Simulation summary

Pd₂Ti₂La(1 0 0) surface in C2/m, No. 12 | r2SCAN meta-GGA | work function: 2.76 eV
Sn₂AgTe₃(011̄3) surface in P3̄m1, No. 164 | r2SCAN meta-GGA | work function: 4.80 eV
VLaGe₃(101̄0) surface in P6₃/mmc, No. 194 | r2SCAN meta-GGA | work function: 3.80 eV
Nb3O in R-3c, (10-14) surface | r2SCAN meta-GGA | work function: 3.63 eV